{"compound": "Sr2Nb2O7", "space_group": "No. 12", "method": "sX-LDA", "calculated band gap Eg [eV]": 5.39, "experiment": "Sr2Nb2O7 (layered perovskite, Cmc21): band gap 4.0 eV"}
{"compound": "ordered SrTe0.25S0.75", "space_group": "No. 221", "method": "GGA-PBEsol", "static dielectric constant": 14.2}
{"compound": "Ni5Al", "space_group": "Cmmm", "system": "-3% uniaxial strain along [001]", "method": "MACE-MPA-0 (machine-learned potential)", "energy relative to the unstrained structure [meV atom⁻¹]": 3.076, "axial stress under uniaxial loading (tensile positive) [GPa]": -2.885}
{"compound": "SnPb5S2Te4", "space_group": "Cm", "method": "PET-OMAD-S (machine-learned potential)", "softest optical mode frequency at q = 0 (negative if unstable) [1/cm]": -25.56}